First-principles data

Al7BN8 (space group Cm), Ga on B's site, an ordered alloy, in the growth that favours it most, with chemical potentials relative to the elements of 0 eV for Ga and -1.45 eV for B / r²SCAN with HSE06 band edges (remark: the host itself is unstable; the chemical potentials are unsure; not converged with the cell's size; not checked against measurements) / formation energy with Fermi level at valence band top (charge 0): -2.36 eV / formation energy with Fermi level in mid gap: -2.36 eV
anatase O2Ti, In dopant on a Ti site (In_Ti), best-case growth conditions for incorporation, μ_In = -2.98 eV and μ_Ti = -7.8 eV with the elemental standard states as zero / r²SCAN with HSE06 band edges (remark: not checked against measurements) / formation energy with Fermi level at valence band top (charge 0): 2.49 eV / formation energy with Fermi level at valence band top (charge -1): 3.34 eV / formation energy with Fermi level in mid gap: 1.52 eV
corundum-type Ga2O3, Nb dopant on a Ga site (Nb_Ga), best-case growth conditions for incorporation, μ_Nb = -1.88 eV and μ_Ga = -0.17 eV with the elemental standard states as zero / r²SCAN with HSE06 band edges (remark: not checked against measurements) / formation energy with Fermi level at valence band top (charge +2): -6.00 eV / formation energy with Fermi level in mid gap: -1.37 eV
wurtzite ZnO (space group P63mc), Ir on Zn's site, in the growth that favours it most, with chemical potentials relative to the elements of 0 eV for Ir and -1.86 eV for Zn / r²SCAN with HSE06 band edges (remark: not checked against measurements) / formation energy with Fermi level at valence band top (charge +2): -0.01 eV / formation energy with Fermi level at valence band top (charge +1): 1.73 eV / formation energy with Fermi level at valence band top (charge 0): 3.72 eV / formation energy with Fermi level at valence band top (charge -1): 6.49 eV / formation energy with Fermi level in mid gap: 2.53 eV
rhombohedral YOF (space group R-3m), B on O's site, in the growth that favours it most, with chemical potentials relative to the elements of -0.95 eV for B and -6.61 eV for O / r²SCAN with HSE06 band edges (remark: not checked against measurements) / formation energy with Fermi level at valence band top (charge +3): -7.79 eV / formation energy with Fermi level at valence band top (charge +2): -3.63 eV / formation energy with Fermi level at valence band top (charge +1): 0.45 eV / formation energy with Fermi level at valence band top (charge 0): 5.10 eV / formation energy with Fermi level at valence band top (charge -1): 9.46 eV / formation energy with Fermi level at valence band top (charge -2): 14.49 eV
3R-MoS2 (space group R3m), Cl at an interstitial site (Cl_i), dopant-favourable growth limit, μ_Cl − μ_Cl(elemental) = -1.2 eV / r²SCAN+rVV10 with HSE06 band edges (remark: a lower state may be missing; not converged with the cell's size; not checked against measurements) / formation energy with Fermi level at valence band top (charge +1): 3.41 eV / formation energy with Fermi level at valence band top (charge 0): 4.30 eV / formation energy with Fermi level at valence band top (charge -1): 4.88 eV / formation energy with Fermi level in mid gap: 4.13 eV
2H-MoSe2 (space group P63/mmc), As on Mo's site, in the growth that favours it most, with chemical potentials relative to the elements of -0.34 eV for As and -2.27 eV for Mo / r²SCAN+rVV10 with HSE06 band edges (remark: not checked against measurements) / formation energy with Fermi level at valence band top (charge 0): 2.88 eV / formation energy with Fermi level at valence band top (charge -1): 3.49 eV / formation energy with Fermi level in mid gap: 2.79 eV
cuprite (Cu2O), Bi dopant on a Cu site (Bi_Cu), best-case growth conditions for incorporation, μ_Bi = -0.94 eV and μ_Cu = 0 eV with the elemental standard states as zero / r²SCAN with HSE06 band edges (remark: not converged with the cell's size; not checked against measurements) / formation energy with Fermi level at valence band top (charge +2): 0.58 eV / formation energy with Fermi level at valence band top (charge +1): 1.16 eV / formation energy with Fermi level at valence band top (charge 0): 2.23 eV / formation energy with Fermi level at valence band top (charge -1): 4.02 eV / formation energy with Fermi level at valence band top (charge -2): 6.17 eV / formation energy with Fermi level in mid gap: 2.18 eV
Ge, W on a lattice site (W_Ge), best-case growth conditions for incorporation, μ_W = 0 eV and μ_Ge = 0 eV with the elemental standard states as zero / r²SCAN with HSE06 band edges (remark: an unsure finite-size correction; the defect may not keep this charge in a larger cell; not checked against measurements) / formation energy with Fermi level at valence band top (charge -2): 4.99 eV / formation energy with Fermi level at valence band top (charge -3): 6.37 eV / formation energy with Fermi level at valence band top (charge -4): 7.22 eV
2H-S2W, Hf dopant on a W site (Hf_W), best-case growth conditions for incorporation, μ_Hf = -2.67 eV and μ_W = 0 eV with the elemental standard states as zero / r²SCAN+rVV10 with HSE06 band edges (remark: not checked against measurements) / formation energy with Fermi level at valence band top (charge 0): 1.68 eV / formation energy with Fermi level at valence band top (charge -1): 2.03 eV / formation energy with Fermi level at valence band top (charge -2): 2.85 eV / formation energy with Fermi level in mid gap: 1.24 eV
HfO4Zr (space group Cmmm), Cr at an interstitial site (Cr_i), dopant-favourable growth limit, μ_Cr − μ_Cr(elemental) = 0 eV / r²SCAN with HSE06 band edges (remark: a lower state may be missing; not checked against measurements) / formation energy with Fermi level at valence band top (charge +3): -8.67 eV / formation energy with Fermi level at valence band top (charge +2): -5.17 eV / formation energy with Fermi level at valence band top (charge +1): -0.85 eV / formation energy with Fermi level at valence band top (charge 0): 3.73 eV / formation energy with Fermi level in mid gap: -0.72 eV
zinc-blende GeSi (space group F-43m), interstitial As, in the growth that favours it most, with chemical potentials relative to the elements of -0.24 eV for As / r²SCAN with HSE06 band edges (remark: a lower state may be missing; not checked against measurements) / formation energy with Fermi level at valence band top (charge +1): 3.78 eV / formation energy with Fermi level at valence band top (charge 0): 4.25 eV / formation energy with Fermi level at valence band top (charge -1): 4.98 eV / formation energy with Fermi level at valence band top (charge -2): 6.71 eV / formation energy with Fermi level at valence band top (charge -3): 7.94 eV / formation energy with Fermi level in mid gap: 4.25 eV
β-N4Si3, Mn at an interstitial site (Mn_i), dopant-favourable growth limit, μ_Mn − μ_Mn(elemental) = -0.26 eV / r²SCAN with HSE06 band edges (remark: a lower state may be missing; not checked against measurements) / formation energy with Fermi level at valence band top (charge +2): -2.03 eV / formation energy with Fermi level at valence band top (charge +1): 0.76 eV / formation energy with Fermi level at valence band top (charge 0): 5.04 eV / formation energy with Fermi level at valence band top (charge -1): 10.53 eV / formation energy with Fermi level at valence band top (charge -2): 15.20 eV / formation energy with Fermi level at valence band top (charge -3): 20.64 eV
t-O2Zr, B dopant on an O site (B_O), best-case growth conditions for incorporation, μ_B = -1.35 eV and μ_O = -5.34 eV with the elemental standard states as zero / r²SCAN with HSE06 band edges (remark: not checked against measurements) / formation energy with Fermi level at valence band top (charge +4): -12.89 eV / formation energy with Fermi level at valence band top (charge +3): -8.11 eV / formation energy with Fermi level at valence band top (charge +2): -3.53 eV / formation energy with Fermi level at valence band top (charge +1): 0.75 eV / formation energy with Fermi level at valence band top (charge 0): 4.80 eV / formation energy with Fermi level at valence band top (charge -1): 9.34 eV
C-type Dy2O3, Y dopant on a Dy site (Y_Dy), Wyckoff 8a site with 6 O neighbours, mean distance 2.28 Å, under the most favourable growth conditions, Δμ_Y = -0.22 eV and Δμ_Dy = 0 eV relative to the elemental phases / r²SCAN with HSE06 band edges (remark: the guest's 4f shell is frozen; not checked against measurements) / formation energy with Fermi level at valence band top (charge 0): -0.02 eV / formation energy with Fermi level at valence band top (charge -2): 11.29 eV / formation energy with Fermi level in mid gap: -0.02 eV
InP, Mo dopant on an In site (Mo_In), best-case growth conditions for incorporation, μ_Mo = -0.74 eV and μ_In = 0 eV with the elemental standard states as zero / r²SCAN+rVV10 with HSE06 band edges (remark: not checked against measurements) / formation energy with Fermi level at valence band top (charge +3): 2.40 eV / formation energy with Fermi level at valence band top (charge +1): 1.78 eV / formation energy with Fermi level at valence band top (charge 0): 2.84 eV / formation energy with Fermi level at valence band top (charge -1): 4.25 eV / formation energy with Fermi level in mid gap: 2.49 eV